Calculated properties

C$_{9}$H$_{14}$N$_{2}$O$_{2}$ [P$\bar{1}$]; r2SCAN+rVV10; electrons per atom (filled shells, N 2p): 3.9; band centre from the valence band top (filled shells, N 2p): -4.97 eV